compound, symmetry, system, theory, remark, result
"splitting in aqueous solution, by the F⁻ anion with the NH4⁺ cation, of the Si–N bond in the SiH(OH)2-NHSiH3 cluster used to model silicon nitride", -, "associative mechanism, 3 additional explicit waters, preformed etchant complex at 1 mol/L", ωB97M-V/SMD//B3LYP-D4, this method missed its lab check; ωB97M-V's Si-N barriers are far below those from measured etch rates, "ΔG‡(25 °C, largest rise from reactants or any earlier minimum) 57.8 kJ/mol; base-10 logarithm of the per-bond Eyring rate in s⁻¹ at 25 °C and a pre-associated etchant concentration of 1 mol L⁻¹ 2.7"
ZnS, F-43m, "in tension along [110], other stresses relaxed", RPBE, the same calculation in r2SCAN missed its lab check, ideal tensile strength (first maximum of the true stress) 9.74 GPa
polar Pca21 HfO2 containing 12.5 Y atoms per 100 cation sites and 3.12 compensating vacancies per 100 O sites (dopants successively filling adjacent cation sheets normal to [001]), -, "zero stress, Hf28Y4O62 supercell, homogeneous switching with the polar and spacer layers exchanging roles", r²SCAN+rVV10, a more distorted form of the stress-free polar phase is lower, transition-state cell volume normalised by the number of cation sites 33.93 Å³; calculated energy gap (at the transition state) 4.22 eV
aqueous-phase scission of the molybdenum–oxygen bond in MoO2(OH)-OMoO2OH (a molecular model for MoO3) by HF, -, "microsolvated by 2 extra waters, 1 mol/L etchant, metal binds the entering ligand first", PBE0-D3(BJ)/SMD//B3LYP-D4, "this method missed its lab check; includes the metal's uptake of water; the metal may hold too few waters; forms with a further bridge, which can be much lower, were left out", "ΔG of the reactant complex vs. separated reactants (25 °C) 20.4 kJ/mol; G_rel of the Mo–F bond-forming, H-transfer transition state TS1 (25 °C, zero at separated reactants) 31.3 kJ/mol; intermediate free energy referenced to the free reactants (bond not yet broken, entering group other than water bonded to the metal, 25 °C) -11.3 kJ/mol; relative Gibbs energy of TS2 (Mo-O cleavage and H transfer, 25 °C, separated reactants = 0) 34.6 kJ/mol; ΔG_PC relative to isolated reactants (T = 25 °C) 15.6 kJ/mol"
surface reaction N2H4(ads) → 2 NH2(ads) on Mo(321) with 2.4 preadsorbed Cp ligands per nm², -, 1.67 nm² of surface per periodic cell, r²SCAN+rVV10//rev-vdW-DF2, the same calculation in rev-vdW-DF2 missed its lab check on clean surfaces' barriers; the layer has a lower arrangement that the search missed; any barrier to entering the layer is left out, TS energy vs. gas-phase reactant -1.18 eV
"(0001) surface of α-Al2O3, hydroxylated with 5.1 terminal and 5.1 bridging OH per nm²", -, "reaction O-H* + AlCl3 → O-AlCl2* + HCl (first ligand exchange), calculated in a cell of 1.37 square nanometers", HSE06-D3(BJ)//r²SCAN+rVV10, -, "calculated E_LUMO − E_HOMO of the thin slab before the step (surface states counted) 6.73 eV; vacuum-aligned highest occupied eigenvalue of the initial slab -8.36 eV; slab LUMO energy relative to vacuum before the reaction step -1.63 eV; calculated E_gap (thin slab, incl. surface states, after reaction, any gas product removed) 6.38 eV; E_HOMO (slab, vs. vacuum, after reaction, any gas product removed) -8.35 eV; vacuum-aligned lowest empty level of the slab after reaction and purge of any gaseous product -1.96 eV"
amorphous In-Ga-Zn oxide (In:Ga:Zn = 4:1:1), -, hydroxyl's O at interstitial H (charge +1), r²SCAN with half a core hole, such values missed their lab check; a learned potential made the glass; some sites aren't minima in HSE06; some sites include a lasting rearrangement of the glass, "O K-edge absorption onset averaged over the 6 sites bonded to 2 In and 1 Zn (0.25 Mb threshold, 1 eV broadening, calibrated to the measured ZnO peak) 533.14 eV; mean O K-edge NEXAFS onset of the 11 sites having 3 In as bonded neighbours (threshold of 0.25 Mb, spectra broadened by 1 eV and calibrated to the experimental peak of ZnO) 533.20 eV; center of gravity of the O K-edge absorption from 528 to 548 eV (mean of 30 sites, 1 eV broadening, energy scale calibrated to the measured ZnO peak) 539.94 eV; O K-edge absorption centroid (528–548 eV, 1 eV broadening, calibrated to the measured ZnO peak, minimum over 30 sites) 539.22 eV; O K-edge absorption centroid (528–548 eV, 1 eV broadening, calibrated to the measured ZnO peak, maximum over 30 sites) 540.50 eV; 1σ spread of the O K-edge absorption centroid over 30 sites 0.28 eV"
ZB GaAs, -, "Ca replacing Ga (CaGa), charge state -1", HSE06 (partly with r²SCAN force constants) + T-matrix, "not checked against measurements; the defect's scattering is probably a little low; a charged defect's resonance can depend on the cell's size; from a small supercell, whose images affect the defect strongly", lowest phonon resonance frequency (sharp or broad resonance) in the scattering phase shifts 1.4 THz
HfZrO4, Pc, "C on O's site, on the O site with 2 Hf + 2 Zr neighbours at a mean 2.19 Å, net spin 1 μB at charge -1 and 0 μB at charge -2", HISS, "one charge is never the lowest (negative U); the host also self-traps holes; from an extrapolated curve; such barriers missed their lab check, and real ones can be far lower", "classical barrier to hole trapping by the defect in charge state -2, from configuration-coordinate curves 1.62 eV"
the reaction SiHCl3* → SiCl3* + H* on Si-terminated Mo3Si(110) precovered with 8.9 C per nm², -, 1.35 nm² cell, harmonic transition-state theory on RPBE//rev-vdW-DF2, the surface itself rearranges; may include a further rebuilding of the surface; any barrier to entering the layer is left out, "log10 of the reactive sticking probability at 300 °C, assuming no blocking by the layer -12.0"
amorphous GeO2, -, "one H2O molecule, at one cell's bottleneck, centred 2.72 Å from the nearest atom of the undisturbed glass, closest contact H to O 1.99 Å", transition-state theory on r²SCAN+rVV10, "not checked against measurements; a learned potential made the glass; may hold only below about 10^-1 Pa; what the saddle joins is unconfirmed; one of the path's saddles is unconfirmed, so the barrier may be too low; a lower path may be missing; uncertain by an order of magnitude or more; a real film may be far more permeable", decimal logarithm of the permeability P (mol m⁻¹ s⁻¹ Pa⁻¹) of that simulation cell in the dilute-gas limit at 25 °C -10.7
hydroxylated m-ZrO2(-111) at a bridging OH coverage of 4.5 nm⁻², -, "surface O atom (bonded to 3 Zr, and to Si of the adsorbate; 0.8 Å below the adsorbate-free surface's top heavy atom) beside intact adsorbed SiH3(NiPr2), 0.75 nm⁻² coverage", r²SCAN ΔSCF on r²SCAN+rVV10 geometries, "its lab check passed, but had no case like this; a bond of the surface opens", "O 1s core-level binding energy (CLBE, from the surface's pre-adsorption vacuum level, aligned to one measured peak) 534.95 eV; O 1s core-level shift with respect to the substrate line 0.29 eV; O 1s CLS in the initial-state approximation, relative to the substrate peak 0.08 eV; final-state (screening) contribution to the O 1s binding energy shift from the substrate line 0.21 eV"
Co(CO)4 adsorbate on the CoSi(100) slab with mixed Co–Si termination and a pre-existing I adlayer of 4.3 atoms/nm², -, 1.17 nm² of surface per periodic cell, optB88-vdW//rev-vdW-DF2, the same calculation in rev-vdW-DF2 missed its lab check on clean surfaces; it may split as it lands, "surface binding energy of the adsorbate, E_b (negative if bound) -2.49 eV"
Cu substituting for Mo at the coincidence interface of tetragonal MoSi2(110) with Si-terminated 3C-SiC(111), -, "1 solute per 0.71 nm², 4:9 surface unit cell match, twist angle 0.1°, SiC strain -2% and -2.3%", PBEsol, "the same calculation in r2SCAN missed its lab check; an idealized interface, with no sites tried inside the SiC", "Rice-Wang ΔW_sep per solute, solute retained on the cleaved MoSi2 surface (< 0 embrittling) -1.05 eV"
c-Si, -, "complex formed by an O interstitial and a F interstitial (O(i)–F(i)), N↑ − N↓ equivalent to 1 μB at q = 0 and 0 μB at q = -1, higher-lying local minimum at q = -1", HSE06 + one-dimensional multiphonon theory, "one charge is never the lowest (negative U); one charge would lose its carrier to a band; such values missed their lab check badly, and real capture can be far faster", "σ_n (direct multiphonon, 300 K, q = 0) 5.2e-16 cm²; σ_n (direct multiphonon, 150 K, q = 0) 9.6e-17 cm²; σ_n (direct multiphonon, 450 K, q = 0) 8.1e-16 cm²; electron capture coefficient C_n at 300 K by direct multiphonon capture, initial charge state 0 1.1e-08 cm³/s; E_a of the electron capture cross section around 300 K, defect initially in charge state 0 0.04 eV"
zinc-blende InP, -, "complex formed by C replacing P and C replacing P (CP–CP), charge +1, spin 1/2, about Cs symmetry, nucleus: P with 4 In at 2.54 to 2.61 Å, 4.88 Å from the atom with the most spin, mean of 2 alike", HSE06, this charge is never the stable one; the isotropic part lacks core polarization, ³¹P isotropic hyperfine interaction a_iso 83.9 MHz; axial hyperfine parameter b of phosphorus-31 (with A∥ = a + 2b) 8.84 MHz